Simulation summary

Task: estimate the G0W0@r²SCAN + r²SCAN relaxation energies result for C on O's site in alpha-Al2O3 (R-3c) (remark: a charge may not be stable; an unsure finite-size correction; the carriers may be the host's own; the host's gap may be too narrow; not converged with the cell's size; not checked against measurements).
Answer: transition level (6+/5+) above Ev 1.00 eV

Task: estimate the HSE06 result for indium-site magnesium complexed with oxygen-site nitrogen (Mg_In–N_O) in bixbyite indium(III) oxide (lowest-energy structure taken separately for each charge) (remark: not checked against measurements).
Answer: double donor level (2+/1+) above Ev 1.93 eV, pressure coefficient of ε(+2/+1) − EV -29 meV/GPa and pressure derivative of the (+2/+1) level depth below the conduction-band minimum 66 meV/GPa